[DD-PBE0 on HSE06 geometries] monoclinic hafnium dioxide (P2₁/c), sulfur substituting for oxygen (S_O), charge +1, spin 1/2, on the O site with 3 Hf at a mean 2.08 Å, about C1 symmetry, nucleus: Hf with 6 O at 2.05 to 2.25 Å and 1 S at 2.43 Å, 2.43 Å from the atom with the most spin (remark: this charge is never the stable one; the isotropic part lacks core polarization): Hf-177 isotropic HFCC = 8.07 MHz, ¹⁷⁷Hf anisotropic hyperfine parameter b (A∥ = a + 2b) = 3.11 MHz